First-principles data

compound & symmetry & system & method & remark & result \\
\hline
(11$\bar{2}$0)-oriented RuCu surface & P$\bar{6}$m2, no. 187 & film 6.5 angstroms in thickness & SOGGA & - & average DOS within approximately ±0.2 eV of the Fermi level 0.982 states/eV per atom \\
Ta6Zn7 & R-3m & (10-11) surface, 8.5 Å film & HISS & - & work function 4.13 eV \\
NdFe2Si2 & I4/mmm & (101) surface, 3.7 Å film & GGA-PBEsol & - & net spin moment 1.06 μB/atom \\
(1 1 0)-oriented cesium hexachlororuthenate surface & Fm$\bar{3}$m, no. 225 & film 10.7 angstroms in thickness & HISS & - & calculated electronic band gap 2.52 eV \\
Hf$_{6}$N$_{5}$ & C2/m, no. 12 & - & r2SCAN+rVV10 & - & average DOS within approximately ±0.4 eV of the Fermi level 0.332 states/eV per atom \\
In$_{3}$Al$_{2}$AsSb$_{4}$ & I$\bar{4}$m2, no. 119 & - & GGA-PBEsol & - & mean atomic volume 30.9 Å3/atom \\
(0001)-oriented BiAs$_{3}$ surface & R$\bar{3}$m, no. 166 & film 3.7 angstroms in thickness & PET-OMAD-S (machine-learned potential) & - & surface energy γ 0.19 J/m² \\
BaTeI & Immm, no. 71 & - & r2SCAN+D4+SOC & doubtful & harmonic mean of the directional hole effective masses 1.579 mₑ \\
(0 1 0)-oriented ytterbium(II) bromide surface & Pnnm, no. 58 & film 6.8 angstroms in thickness & GGA-PBEsol & 4f levels left out & IP 7.33 eV \\
HfZr$_{3}$N$_{2}$ & P$\bar{3}$m1, no. 164 & neutral Vac$_{N}$ center (next to 2 Hf and 4 Zr), 36-atom cell, μ$_{i}$ = μ$_{i}$(pure element) & HSE & doubtful: it includes the strain energy of another functional's geometry & E$_{f}$ 3.94 eV \\
CuCo$_{2}$Te$_{4}$ & I4$_{1}$/amd, no. 141 & - & HSE & - & average DOS within approximately ±0.4 eV of the Fermi level 0.246 states/eV per atom \\
CoCu2Al8 & C2/m & (001) surface, 14.9 Å film & r²SCAN & - & calculated electronic band gap 0.00 eV \\
MgIn2Ga & I-4m2 & (110) surface, 4.4 Å film & optB88-vdW & doubtful: it includes the strain energy of another functional's geometry & surface energy γ 0.59 J/m² \\
(1 1 0)-oriented CaScZnGa surface & F$\bar{4}$3m, no. 216 & film 4.9 angstroms in thickness & GGA-PBEsol & - & surface energy γ 0.78 J/m² \\
Zr3NiCu2Al3 & P31m & Ag substituting for Cu, 1 in 6 & mBEEF & doubtful: it includes the strain energy of another functional's geometry & ΔE$_{sub}$ 0.56 eV \\
BaMnRhP2 & I-4m2 & (100) surface, 3.9 Å film & SOGGA & doubtful: it includes the strain energy of another functional's geometry & surface energy γ 1.42 J/m² \\
(1 1 0)-oriented Sc$_{4}$FeGa$_{3}$ surface & P4/mmm, no. 123 & film 6.8 angstroms in thickness & HSE & doubtful & work function 3.95 eV \\
β-B$_{3}$Si & - & Tl$_{Si}$ center (site 1 of 2), 1 in every 16 substituted & SOGGA & - & ΔE$_{sub}$ 2.80 eV \\
Sr$_{3}$Ag$_{8}$Sn & Cm, no. 8 & neutral Vac$_{Ag}$ center (site 1 of 4), 36-atom cell, μ$_{i}$ = μ$_{i}$(pure element) & HSE & doubtful: it includes the strain energy of another functional's geometry & E$_{f}$ 0.22 eV \\
Sc$_{2}$AgGa & P4/mmm, no. 123 & Ge$_{Ga}$ center, 1 in every 8 substituted & HSE & - & ΔE$_{sub}$ -0.18 eV \\
SrRh$_{4}$P$_{3}$ & P4/mmm, no. 123 & neutral Vac$_{Rh}$ center, 32-atom cell, μ$_{i}$ = μ$_{i}$(pure element) & HSE & doubtful: it includes the strain energy of another functional's geometry & E$_{f}$ 2.69 eV \\
TiPtPd & Pnma & neutral Pt vacancy, 24-atom cell, from the pure elements & r²SCAN & - & E$_{f}$ 2.71 eV \\
(0 1 0)-oriented La$_{3}$RuSn surface & P2$_{1}$/m, no. 11 & film 7.2 angstroms in thickness & vdW-DF-C09 & doubtful: it includes the strain energy of another functional's geometry & surface energy γ 1.37 J/m² \\
(1 0 0)-oriented Cs$_{2}$AuMnBr$_{6}$ surface & I4/mmm, no. 139 & film 7.7 angstroms in thickness & r2SCAN+SOC & - & largest local magnetic moment (spin contribution) 3.946 Bohr magnetons; maximum on-site orbital magnetic moment (absolute value) 0.021 Bohr magnetons \\